First-principles data

first intermediate in the aqueous cleavage of the P-O bond of PH(O)(OCH2CH3)-OCH2CH3 by acid hydrolysis with H3O⁺, 3 further explicit waters, etchant at 1 mol/L, associative path; at this point: adduct; B3LYP-D4/C-PCM; r(P–O_leaving) 1.611 Å
gaseous POF2⁺, singlet, cation of: difluorooxophosphorus; ωB97X-D3(BJ); phosphorus–oxygen distance 1.421 Å; distance from central P to ligand F 1.488 Å; θ(F–P–F) 106 °; F–P–O valence angle 127 °
first transition state in the aqueous cleavage of the P-O bond of PH(O)(OCH2CH3)-OCH2CH3 by acid hydrolysis with H3O⁺, 3 further explicit waters, etchant at 1 mol/L, associative path; at this point: P-O forms; B3LYP-D4/C-PCM; r(P–O_leaving) 1.560 Å; imaginary frequency magnitude 162 cm⁻¹; P···O distance for the bond being formed 2.388 Å; ∠(forming bond, bond to LG) 78 °
gaseous P(OMe), name: methoxophosphorus; ωB97X-D3(BJ); phosphorus–oxygen distance 1.622 Å